With SevenNet-0 (machine-learned potential), we obtain for rhombohedral ordered K0.5Na0.5BiO3 (R3, No. 146) a formation energy of -1.21 eV/atom. Calculations on monoclinic ordered Al0.625In0.375P0.25As0.25Sb0.5 (Cm, No. 8) ((010)-plane biaxial strain: +0.8%) with DFT-PBEsol yield a longest distance from In to its first shell of neighbours of 2.777 Å and a strain normal to the (010) plane of -0.536 %. Calculations on aluminum nitride (AlN) (+1% uniaxial strain parallel to [11-20]) with DFT-PBEsol yield a lattice constant a of 3.114 Å, a lattice constant c of 4.973 Å, a density of 3.238 g/cm³, a mean distance to the nearest neighbour of 1.893 Å, a shortest distance from N to its first shell of neighbours of 1.893 Å and a longest distance from N to its first shell of neighbours of 1.905 Å. Experiment gives unstrained AlN (wurtzite, P63mc) a = 3.111, c = 4.979 Å and a density of 3.3 g/cm³ (298 K). Calculations on Cr2OTeBr2 (Pmm2) with DFT-PBE (remark: doubtful: it includes the strain energy of another functional's geometry) yield a formation energy of -0.66 eV/atom. Calculations on monoclinic chromium(II) bromide (CrBr2) (C2/m, No. 12) (under 1.5 GPa) with rVV10 (remark: not the ground state) yield a magnetic moment of 1.33 μB/atom. With DFT (LDA), we obtain for trigonal Cd6SeSTe4 (P3, No. 143) (+2.4% uniaxial strain parallel to [1-100]) a volume of 30.7 Å³/atom. With MACE-MPA-0 (machine-learned potential), we obtain for rhombohedral BVC2 (R3m, No. 160) an elastic constant C11 of 281.3 GPa, an elastic constant C12 of 127.0 GPa, an elastic constant C13 of 103.0 GPa, an elastic constant C33 of 335.4 GPa and an elastic constant C44 of -21.51 GPa. With DFT-PBE, we obtain for tetragonal ordered In0.25Ga0.25Al0.5Sb (P-4m2, No. 115) (-1% uniaxial strain parallel to [110]) (remark: doubtful: the gap is so narrow that the bands may be inverted) a hole mass (harmonic mean over directions) of 0.054 m_e.